DFT results

Within MVS, HfNb2C (Cmmm) is found to have a density of states within about 0.2 eV of the Fermi level of 0.441 states/eV per atom and a mean Fermi velocity of 4.397 10⁵ m/s. Within MS-PBEl, HfNb2Mn3 (P4/mmm) is found to have a density of states within about 0.2 eV of the Fermi level of 0.545 states/eV per atom and a largest spin moment on one atom of 0.000 μB. Within hybrid DFT (HSE06), C5Ge2Si3 (Imm2) is found to have a density of states within about 0.2 eV of the Fermi level of 0.242 states/eV per atom. CaAlF6 (Fm-3m) was studied in vdW-DF-cx, where its density of states within about 0.2 eV of the Fermi level equals 1.418 states/eV per atom, its shear modulus (Hill average) equals 19.78 GPa, its Young's modulus (Hill average) equals 53.02 GPa, its elastic constant C11 equals 138.2 GPa, its elastic constant C12 equals 13.87 GPa and its elastic constant C44 equals 6.82 GPa. V3MoSi2 (Cmmm) (in the unit cell of Ti3MoSi2) was studied in r2SCAN+SOC, where its density of states within about 0.2 eV of the Fermi level equals 0.896 states/eV per atom. Within SCAN, TiCr2 (Fd-3m) is found to have a density of states within about 0.2 eV of the Fermi level of 0.500 states/eV per atom. TiNiCuAl (F-43m) (biaxially strained by -1% in the (001) plane) was studied in r2SCAN+rVV10, where its density of states within about 0.2 eV of the Fermi level equals 0.475 states/eV per atom, its mean Fermi velocity equals 3.274 10⁵ m/s, its energy relative to the unstrained cell equals 1.400 meV/atom and its mean in-plane stress, positive in tension equals -1.709 GPa. CaMgAu2Ga (I-4m2) was studied in WC, where its density of states within about 0.2 eV of the Fermi level equals 0.475 states/eV per atom. Within DFT (PBEsol), Cr3N2 (R-3m) (under uniaxial strain of -2.4% in the [1-100] direction) is found to have a density of states within about 0.2 eV of the Fermi level of 0.721 states/eV per atom, an energy relative to the unstrained cell of 8.052 meV/atom and a uniaxial stress, positive in tension of -12.99 GPa. SrLa2Al2 (Cmmm) was studied in DFT (PBEsol), where its density of states within about 0.2 eV of the Fermi level equals 1.267 states/eV per atom, its shear modulus (Hill average) equals 16.75 GPa, its Young's modulus (Hill average) equals 41.93 GPa, its Drude plasma energy (mean over directions) equals 2.588 eV, its resistivity times mean free path, ρλ (mean over directions) equals 21.63 10⁻¹⁶ Ω m² and its Poisson's ratio (Hill average) equals 0.251. Nb3Al5 (Pmmm) was studied in TPSS, where its density of states within about 0.2 eV of the Fermi level equals 0.545 states/eV per atom. Within MS-B86bl, Ag2Au3Zn (P4/mmm) is found to have a density of states within about 0.2 eV of the Fermi level of 0.272 states/eV per atom. Ru3ZnSi2 (P4/mmm) was studied in DFT (r2SCAN), where its density of states within about 0.2 eV of the Fermi level equals 0.592 states/eV per atom, its Drude plasma energy (mean over directions) equals 6.297 eV, its Drude plasma energy (in the basal plane) equals 7.002 eV, its Drude plasma energy (along c) equals 4.573 eV, its resistivity times mean free path, ρλ (mean over directions) equals 8.216 10⁻¹⁶ Ω m² and its resistivity times mean free path, ρλ (in the basal plane) equals 6.741 10⁻¹⁶ Ω m². TaW2Ru2 (I4/mmm) was studied in DFT (PBEsol), where its density of states within about 0.2 eV of the Fermi level equals 1.168 states/eV per atom, its shear modulus (Hill average) equals 66.08 GPa, its Young's modulus (Hill average) equals 183.1 GPa, its elastic constant C11 equals 333.3 GPa, its elastic constant C12 equals 248.3 GPa and its elastic constant C13 equals 243.6 GPa. Y2ZnAl (Fm-3m) was studied in rSCAN, where its density of states within about 0.2 eV of the Fermi level equals 0.560 states/eV per atom and its mean Fermi velocity equals 4.099 10⁵ m/s. Within MS0, CsCl-type VRu is found to have a density of states within about 0.2 eV of the Fermi level of 1.516 states/eV per atom and a mean Fermi velocity of 3.295 10⁵ m/s.